Calculated properties

At the r2SCAN meta-GGA level, the Cu adatom on Al/Cu-terminated D513 Cu2Al3(10-10) (bulk-truncated surface, most stable termination) (remark: not checked against measurements; its lowest form is Cu on Al's site plus Al adatom; a lower form of the defect may exist; this ideal face wouldn't be stable in equilibrium) shows a Vineyard attempt frequency (across [010]) of 1.0 THz and a magnitude of the saddle's imaginary frequency (across [010]) of 1.7 THz.
At the rev-vdW-DF2 level, an ordered monolayer of the carboxylic acid C19H38O2 (R-COOH → RCOO* + ½ H2, R = octadecyl) on bare W(110) substrate (surface density 4.04 molecules per nm², 2 in each cell) shows a number of gauche bonds in the tails of 0 per cell, a mean number of bonds to the surface of 2 per molecule and a mean bond length from the molecule's O to the surface's W of 2.10 Å.
According to rev-vdW-DF2//r2SCAN+rVV10, the reaction BH3(g) + H* → BH2* + H2(g) (exchange with a surface group; the two bonds swap partners) at a surface Si atom at a step's edge on stepped H-covered Si(001)-(2×1) with SB steps of the nonrebonded type (slab model with a 4.73 nm² lateral cell) (remark: not checked against measurements; a higher saddle may lie on the way; the saddle covers only a later part of the step) has an activation barrier (from the adsorbed state) of 0.81 eV, a transition-state energy (relative to the separated reactants) of 0.02 eV and a reverse barrier (from the adsorbed products) of 0.19 eV.
At the transition-state theory on rev-vdW-DF2//r2SCAN+rVV10 level, the reaction Ru(dmpd)2 → C14H21Ru* + H* (by C-H scission; Ru(dmpd)2 = bis(2,4-dimethylpentadienyl)ruthenium) on amorphous WO3 with 4.1 OH per nm² (a model of tungsten's native oxide) (1.46 nm² cell, gas at 10 Pa) (remark: this method missed its lab check on sticking probabilities; a higher saddle may lie on the way; an unconfirmed saddle; an upper limit; one patch of a glass that a learned potential made; with estimated vibrations) shows a log10 of the rate constant of the reaction from the adsorbed state in s⁻¹ (250 °C) of -4.3.
At the harmonic transition-state theory on optB88-vdW//rev-vdW-DF2 level, the reaction MoO2I2* + Al* → MoO2I* + AlI* on Mo(321) precovered with 5.4 Al per nm² (1.11 nm² cell) (remark: the same calculation in rev-vdW-DF2 missed its lab check on clean surfaces' barriers; it may split as it lands; may be too fast, as any rise to the separated fragments isn't counted) shows a log10 of the forward rate constant in s⁻¹ (200 °C, per site at unit coverages) of 10.2, a log10 of the forward rate constant in s⁻¹ (300 °C, per site at unit coverages) of 10.6 and a log10 of the forward rate constant in s⁻¹ (400 °C, per site at unit coverages) of 10.9.
At the r2SCAN+rVV10 level, a free-standing (112) film of 8 cation layers cut from tetragonal (P42/nmc) ZrO2 (indexed on a 3.6 × 3.6 × 5.2 Å cell, with 1 HF taken up on each face per 37 Å² cell) (remark: not checked against measurements; it may have no barrier to the lower form; only metastable) shows an effective coordination number in cation layer 1 (counted from the surface, mean of both faces) of 5.6, an effective coordination number in cation layer 2 (counted from the surface, mean of both faces) of 6.1, an effective coordination number in cation layer 3 (counted from the surface, mean of both faces) of 7.1 and an effective coordination number in cation layer 4 (counted from the surface, mean of both faces) of 6.5.
At the PBEsol ΔSCF on r2SCAN+rVV10 geometries level, a Cl atom (in Cl3Ti; bonded to Ti; Cl-Ti 2.22 Å) of reacted TiCl4 (split into Cl3Ti (on Al and O) and Cl (on Al)) on bare amorphous Al₂O₃ substrate (θ = 0.90 nm⁻²) (remark: not checked against measurements; one small patch, and a learned potential made the glass; other products may be lower) shows a core-level Cl 2p3/2 binding-energy shift (relative to Cl bonded to Ti in gaseous TiCl4) of -1.18 eV.
At the r2SCAN+rVV10//rev-vdW-DF2 level, SiCl₃CH₃(ads) → CH₃(ads) + SiCl₃(ads) on Ni(111) (remark: the same calculation in rev-vdW-DF2 missed its lab check; the path may rise further; only an estimate, as no saddle converged; further bonds break past the saddle) shows an activation barrier from the adsorbed reactant of 0.24 eV and an energy of the transition state relative to the gas-phase reactant of -0.38 eV.